Ba2YPdO6 (Fm-3m, #225); r2SCAN; mean atomic spin moment of palladium including its induced spin density 1 μB